Gd<sub>4</sub>TiO<sub>4</sub>Se<sub>4</sub> (C2/m) was studied in r²SCAN, where its Gd 5d electron count per atom (filled states) equals 1.4, its normalized first moment of the occupied Gd 5d projected density of states about the VBM equals -3.32 eV, its Gd 4f electron count per atom (filled states) equals 7.1, its normalized first moment of the occupied Gd 4f projected density of states about the VBM equals -4.00 eV, its Ti 3d electron count per atom (filled states) equals 2.3 and its normalized first moment of the occupied Ti 3d projected density of states about the VBM equals -3.23 eV. Cs<sub>4</sub>TlF<sub>5</sub> (I4) was studied in r²SCAN, where its F 2p electron count per atom (filled states) equals 5.8 and its normalized first moment of the occupied F 2p projected density of states about the VBM equals -1.59 eV. K<sub>2</sub>Fe<sub>2</sub>O(C<sub>2</sub>O<sub>4</sub>)<sub>2</sub>Cl<sub>2</sub>·4H<sub>2</sub>O (Fdd2) was studied in r2SCAN+U+rVV10, where its K 3p electron count per atom (filled states) equals 6.0, its normalized first moment of the occupied K 3p projected density of states about the VBM equals -10.69 eV, its Fe 3d electron count per atom (filled states) equals 5.7, its normalized first moment of the occupied Fe 3d projected density of states about the VBM equals -5.20 eV, its H 1s electron count per atom (filled states) equals 0.4 and its normalized first moment of the occupied H 1s projected density of states about the VBM equals -6.50 eV. Within r2SCAN+rVV10, InTeSe<sub>3</sub> (P2<sub>1</sub>/m) is found to have an In 5s electron count per atom (filled states) of 1.0, a barycentre of the filled part of the In 5s band referenced to the Fermi energy of -5.90 eV, an In 5p electron count per atom (filled states) of 1.6, a Te 5s electron count per atom (filled states) of 2.0, a barycentre of the filled part of the Te 5s band referenced to the Fermi energy of -11.38 eV and a Te 5p electron count per atom (filled states) of 3.5. Ca<sub>2</sub>SnS<sub>3</sub> (Immm) was studied in r²SCAN, where its Sn 5s electron count per atom (filled states) equals 1.9, its normalized first moment of the occupied Sn 5s projected density of states about the VBM equals -5.56 eV, its Sn 5p electron count per atom (filled states) equals 1.7, its S 3p electron count per atom (filled states) equals 5.2 and its normalized first moment of the occupied S 3p projected density of states about the VBM equals -3.00 eV. Within r2SCAN+rVV10, Ba<sub>4</sub>ZrAs<sub>4</sub> (P4<sub>2</sub>/nmc) is found to have a Ba 5p electron count per atom (filled states) of 6.0, a normalized first moment of the occupied Ba 5p projected density of states about the VBM of -13.23 eV, a Zr 4d electron count per atom (filled states) of 3.0, an As 4s electron count per atom (filled states) of 1.7, a normalized first moment of the occupied As 4s projected density of states about the VBM of -9.26 eV and an As 4p electron count per atom (filled states) of 4.6. ScHf<sub>2</sub>Al<sub>2</sub> (P4/mbm) was studied in r²SCAN, where its Sc 3d electron count per atom (filled states) equals 1.7, its barycentre of the filled part of the Sc 3d band referenced to the Fermi energy equals -1.03 eV, its Hf 5d electron count per atom (filled states) equals 3.2, its barycentre of the filled part of the Hf 5d band referenced to the Fermi energy equals -1.55 eV, its Al 3p electron count per atom (filled states) equals 2.4 and its barycentre of the filled part of the Al 3p band referenced to the Fermi energy equals -2.42 eV. Within r²SCAN, Er6Zn23Ge (Fm-3m) is found to have an Er 5d electron count per atom (filled states) of 2.9, a barycentre of the filled part of the Er 5d band referenced to the Fermi energy of -2.20 eV, a Zn 3d electron count per atom (filled states) of 10, a barycentre of the filled part of the Zn 3d band referenced to the Fermi energy of -7.61 eV, a Ge 4s electron count per atom (filled states) of 1.3 and a barycentre of the filled part of the Ge 4s band referenced to the Fermi energy of -8.23 eV. Within r²SCAN, La<sub>2</sub>MnCo<sub>2</sub> (Immm) is found to have a Co 3d electron count per atom (filled states) of 7.9 and a barycentre of the filled part of the Co 3d band referenced to the Fermi energy of -1.53 eV. Within r2SCAN+U+rVV10, CsRbNiCl<sub>4</sub> (P2<sub>1</sub>/m) is found to have a Cl 3p electron count per atom (filled states) of 5.7 and a normalized first moment of the occupied Cl 3p projected density of states about the VBM of -1.43 eV. Within r2SCAN+rVV10, C30H30Er2N2O16 (P-1) is found to have a C 2p electron count per atom (filled states) of 2.6, a normalized first moment of the occupied C 2p projected density of states about the VBM of -4.50 eV, an O 2p electron count per atom (filled states) of 4.7 and a normalized first moment of the occupied O 2p projected density of states about the VBM of -2.85 eV. LaIr<sub>5</sub> (P6/mmm) was studied in r²SCAN, where its La 5d electron count per atom (filled states) equals 2.2, its barycentre of the filled part of the La 5d band referenced to the Fermi energy equals -2.96 eV, its La 4f electron count per atom (filled states) equals 0.2, its barycentre of the filled part of the La 4f band referenced to the Fermi energy equals -1.76 eV, its Ir 5d electron count per atom (filled states) equals 7.9 and its barycentre of the filled part of the Ir 5d band referenced to the Fermi energy equals -2.98 eV.